Calculated properties

With r2SCAN, initial state alone, we obtain for half-Heusler HfPdSn (element: Hf) an average Hf 4f7/2 binding energy in the initial-state approximation of 15.02 eV and a largest initial-state Hf 4f7/2 core-level shift between any two sites of 0.00 eV. With r2SCAN meta-GGA, we obtain for Zr8Al4C11 in R-3m a theoretical electronic band gap of 0.00 eV. With r2SCAN+rVV10, we obtain for a (103)-oriented surface of orthorhombic NaAlSbAs3 in Pnma a surface formation energy of 0.73 J/m². With vdW-DF3-opt2, we obtain for monoclinic Mo2SiO8 in C2 a heat of formation of -2.22 eV atom⁻¹.